Calculated properties

Q: What does r²SCAN give for YFe4Al (space group F-43m)?
A: The real dielectric function ε1(633 nm) is -0.84 and the imaginary part of the dielectric function at 633 nm is 19.